Calculated properties

scalar-relativistic r2SCAN predicts that an isolated F⁰–Ir⁰ atom pair (lowest-lying state found, rV(r)/(Z_1Z_2) in atomic units) (remark: not checked against measurements) has a screening function χ at an internuclear separation of 0.2 Å of 0.216, a screening function χ at an internuclear separation of 0.25 Å of 0.166, a screening function χ at an internuclear separation of 0.3 Å of 0.128, a screening function χ at an internuclear separation of 0.35 Å of 0.0998, a screening function χ at an internuclear separation of 0.4 Å of 0.0790 and a screening function χ at an internuclear separation of 0.45 Å of 0.0634.

scalar-relativistic r2SCAN gives an isolated S⁰–V⁰ atom pair (lowest-lying state found, rV(r)/(Z_1Z_2) in atomic units) (remark: not checked against measurements) a screening function χ at an internuclear separation of 0.2 Å of 0.270, a screening function χ at an internuclear separation of 0.25 Å of 0.217, a screening function χ at an internuclear separation of 0.3 Å of 0.172, a screening function χ at an internuclear separation of 0.35 Å of 0.137, a screening function χ at an internuclear separation of 0.4 Å of 0.110 and a screening function χ at an internuclear separation of 0.45 Å of 0.0903.

scalar-relativistic r2SCAN predicts that an isolated Br⁰–Sr⁰ atom pair (lowest-lying state found, rV(r)/(Z_1Z_2) in atomic units) (remark: not checked against measurements) has a screening function χ at an internuclear separation of 2.2 Å of -0.000247 and a screening function χ at an internuclear separation of 2.4 Å of -0.000448.

scalar-relativistic r2SCAN gives an isolated Tl⁰–Pb⁰ atom pair (lowest-lying state found, rV(r)/(Z_1Z_2) in atomic units) (remark: not checked against measurements; lacks spin-orbit coupling, which matters here) a screening function χ at an internuclear separation of 2 Å of 0.000104, a screening function χ at an internuclear separation of 2.2 Å of 2.7e-05, a screening function χ at an internuclear separation of 2.4 Å of -1.96e-05 and a screening function χ at an internuclear separation of 2.6 Å of -4.46e-05.

scalar-relativistic r2SCAN predicts that an isolated pair of neutral C and Br atoms (lowest electronic state found, the interaction energy over the bare nuclei's repulsion) (remark: not checked against measurements) has a screening function χ at an internuclear separation of 0.125 Å of 0.411, a screening function χ at an internuclear separation of 0.15 Å of 0.355, a screening function χ at an internuclear separation of 0.2 Å of 0.271, a screening function χ at an internuclear separation of 0.25 Å of 0.216, a screening function χ at an internuclear separation of 0.3 Å of 0.178 and a screening function χ at an internuclear separation of 0.35 Å of 0.144.

scalar-relativistic r2SCAN predicts that an isolated Be⁰–Ga⁰ atom pair (lowest-lying state found, rV(r)/(Z_1Z_2) in atomic units) (remark: not checked against measurements) has a screening function χ at an internuclear separation of 0.1 Å of 0.490, a screening function χ at an internuclear separation of 0.125 Å of 0.426, a screening function χ at an internuclear separation of 0.15 Å of 0.371, a screening function χ at an internuclear separation of 0.2 Å of 0.282, a screening function χ at an internuclear separation of 0.25 Å of 0.217 and a screening function χ at an internuclear separation of 0.3 Å of 0.171.

scalar-relativistic r2SCAN predicts that an isolated O⁰–Ge⁰ atom pair (lowest-lying state found, rV(r)/(Z_1Z_2) in atomic units) (remark: not checked against measurements) has a screening function χ at an internuclear separation of 0.15 Å of 0.353, a screening function χ at an internuclear separation of 0.2 Å of 0.268, a screening function χ at an internuclear separation of 0.25 Å of 0.212, a screening function χ at an internuclear separation of 0.3 Å of 0.172, a screening function χ at an internuclear separation of 0.35 Å of 0.136 and a screening function χ at an internuclear separation of 0.4 Å of 0.107.

scalar-relativistic r2SCAN gives an isolated pair of neutral As and Pt atoms (lowest electronic state found, the interaction energy over the bare nuclei's repulsion) (remark: not checked against measurements) a screening function χ at an internuclear separation of 0.35 Å of 0.0834, a screening function χ at an internuclear separation of 0.4 Å of 0.0654, a screening function χ at an internuclear separation of 0.45 Å of 0.0519, a screening function χ at an internuclear separation of 0.5 Å of 0.0413, a screening function χ at an internuclear separation of 0.6 Å of 0.0259 and a screening function χ at an internuclear separation of 0.7 Å of 0.0169.

scalar-relativistic r2SCAN predicts that an isolated Na⁰–Ta⁰ atom pair (lowest-lying state found, rV(r)/(Z_1Z_2) in atomic units) (remark: not checked against measurements) has a screening function χ at an internuclear separation of 0.6 Å of 0.0329, a screening function χ at an internuclear separation of 0.7 Å of 0.0219 and a screening function χ at an internuclear separation of 0.8 Å of 0.0152.

scalar-relativistic r2SCAN gives an isolated Sr⁰–Mo⁰ atom pair (lowest-lying state found, rV(r)/(Z_1Z_2) in atomic units) (remark: not checked against measurements; the basis may hold a barely bound electron too tightly) a screening function χ at an internuclear separation of 0.35 Å of 0.100.

scalar-relativistic r2SCAN predicts that an isolated Cl⁰–Lu⁰ atom pair (lowest-lying state found, rV(r)/(Z_1Z_2) in atomic units) (remark: not checked against measurements) has a screening function χ at an internuclear separation of 0.7 Å of 0.0211, a screening function χ at an internuclear separation of 0.8 Å of 0.0149, a screening function χ at an internuclear separation of 0.9 Å of 0.0104, a screening function χ at an internuclear separation of 1 Å of 0.00728, a screening function χ at an internuclear separation of 1.1 Å of 0.00517 and a screening function χ at an internuclear separation of 1.2 Å of 0.00370.

scalar-relativistic r2SCAN gives an isolated Rh⁰–Tl⁰ atom pair (lowest-lying state found, rV(r)/(Z_1Z_2) in atomic units) (remark: not checked against measurements; lacks spin-orbit coupling, which matters here) a screening function χ at an internuclear separation of 1.8 Å of 0.000244, a screening function χ at an internuclear separation of 2 Å of 4.8e-05, a screening function χ at an internuclear separation of 2.2 Å of -4.89e-05 and a screening function χ at an internuclear separation of 2.4 Å of -9.42e-05.